Computed values

With r²SCAN, we obtain for NaBS₂O₈ (P4̄, no. 81) a net magnetic moment μ of 0.0 μB/atom.

Calculations on Mn5Co10Sn2Sb3 (C2/m) with r²SCAN yield a maximum atomic magnetic moment μ_max of 3.50 μ_B, a magnetization of 1.23 T, an absolute value of the spin polarization at E_F of 92 % and a lowest energy among non-FM spin configurations, referenced to FM of 91 meV per magnetic atom.

With r2SCAN+U, we obtain for Co₂FeSbO₆ (R3, no. 146) a maximum atomic magnetic moment μ_max of 3.97 μ_B, a magnetization of 0.00 T and a lowest energy among non-FM spin configurations, referenced to FM of -30 meV per magnetic atom.

With r²SCAN, we obtain for Re₅Os₂B₄ (rhenium osmium boride) (R3̄m, no. 166) a cell volume per atom of 12 A^3/atom.

Calculations on BeO (F-43m) with r²SCAN yield a net magnetic moment μ of 0.0 μB/atom.

Calculations on KCu₂VSe₄ (potassium copper vanadium selenide) (Ama2, no. 40) with r²SCAN yield a D_calc of 4.46 g/cm^3, a ΔE vs. competing phases of -4 meV per atom and a cohesive energy per atom of 3.75 eV atom⁻¹.

With r²SCAN, we obtain for NaVWO₆ (sodium vanadium tungsten oxide) (P3̄, no. 147) an enthalpy of formation of -2.4 eV atom⁻¹.

With r²SCAN, we obtain for wurtzite aluminum phosphide (P6₃mc, no. 186) an enthalpy of formation of -0.7 eV atom⁻¹. Experiment gives AlP (F-43m) a formation enthalpy of -166.5 kJ/mol (single crystal, 298 K).

Calculations on Ba₈SiAs₄Te₄ (F4̄3m, no. 216) with r2SCAN+rVV10 yield a theoretical E_g^dir of 0.67 eV.

Calculations on LiVCl₃ (lithium vanadium chloride) (C2/m, no. 12) with r2SCAN+U+rVV10 yield a cell volume per atom of 20 A^3/atom.

With r²SCAN, we obtain for intermetallic NaCo₂In₉ (P6/mmm, no. 191) (remark: the magnetic order is undecided) a maximum atomic magnetic moment μ_max of 0.65 μ_B, a magnetization of 0.00 T, an absolute value of the spin polarization at E_F of 0.0 % and a lowest energy among non-FM spin configurations, referenced to FM of -4 meV per magnetic atom.

With r²SCAN, we obtain for NaLi₂AsO₄ (I4̄2m, no. 121) an enthalpy of formation of -2.0 eV atom⁻¹.

Calculations on Fe3Ir (P63/mmc) with GGA-PBE yield a D_calc of 12.38 g/cm^3, a ΔE vs. competing phases of 8 meV per atom, a cohesive energy per atom of 5.56 eV atom⁻¹ and a DOS at E_F of 0.98 per eV per atom.

With r2SCAN+U fit to orders, Monte Carlo, we obtain for BaFe₄O₇ (barium iron oxide) (P312, no. 149) a Néel temperature from energy mapping of 772 K. As measured, BaFe4O7 (phase not stated) has a Néel temperature of 945 K (Mossbauer spectroscopy).

With r²SCAN, we obtain for intermetallic Ca₂PtIn (Fm3̄m, no. 225) an enthalpy of formation of -0.7 eV atom⁻¹.

Calculations on Cr(OH)₂ (C2/m, no. 12) with r²SCAN yield a net magnetic moment μ of 0.0 μB/atom.

Calculations on MnRuF₆ (manganese ruthenium fluoride) (R3̄, no. 148) with r2SCAN+U yield a net magnetic moment μ of 0.0 μB/atom.

With r2SCAN, under hydrostatic pressure, we obtain for monoclinic lithium metaborate a bulk modulus K under hydrostatic loading of 34 GPa.

With r2SCAN+U, we obtain for Sr₅Mn₂O₉ (strontium manganese oxide) (Cm, no. 8) a cell volume per atom of 14 A^3/atom.

With the RPA on formation and cohesion (on PBEsol's orbitals), we obtain for epsilon-tricopper antimonide an atomisation energy per atom within the random phase approximation (RPA) of 3.07 eV atom⁻¹ and an ACFDT-RPA formation energy of 0.02 eV atom⁻¹. Experiment gives Cu3Sb (phase not stated) a formation enthalpy of -2.5 kcal/mol (298 K).

With r²SCAN, we obtain for Ba₂CrMoO₆ (barium chromium molybdenum oxide) (P6₃mc, no. 186) a net magnetic moment μ of 0.2 μB/atom.

With HSE, we obtain for NaCaP (F-43m) a theoretical E_g^dir of 2.76 eV.

With r²SCAN, we obtain for CrOsO₄ (chromium osmium oxide) (P2/c, no. 13) a cell volume per atom of 10 A^3/atom.

Calculations on AgHgVO4 (Cmcm) with r²SCAN yield a D_calc of 6.87 g/cm^3, a ΔE vs. competing phases of 8 meV per atom and a cohesive energy per atom of 4.20 eV atom⁻¹.

Calculations on Y2SnSe5 (C2/m) with r2SCAN+rVV10 yield a cell volume per atom of 29 A^3/atom.

With r2SCAN+rVV10, we obtain for Ba₂Ni₅O₁₀Br₂ (P1̄, no. 2) a theoretical E_g^dir of 0.70 eV.

Calculations on intermetallic ScMgTl (P6₃/mmc, no. 194) with r²SCAN yield a K_0 of 62 GPa.

With r2SCAN+rVV10, we obtain for RhOCl₂ (P4₂/mcm, no. 132) a maximum atomic magnetic moment μ_max of 0.89 μ_B, a magnetization of 0.00 T, an absolute value of the spin polarization at E_F of 0.0 % and a lowest energy among non-FM spin configurations, referenced to FM of -10 meV per magnetic atom.

With HSE, we obtain for Li₃Lu₃Te₂O₁₂ (P1, no. 1) a theoretical E_gap of 5.6 eV.

Calculations on Cr₂B₂O₅ (P1̄, no. 2) with r2SCAN+U yield a theoretical E_gap of 2.0 eV.

With r²SCAN, we obtain for CaThTa₂O₈ (calcium thorium tantalum oxide) (P2, no. 3) a D_calc of 8.12 g/cm^3 and a cohesive energy per atom of 7.38 eV atom⁻¹.

With HSE, we obtain for Na2MnGe2Se6 (I4/mcm) a theoretical E_g^dir of 2.39 eV.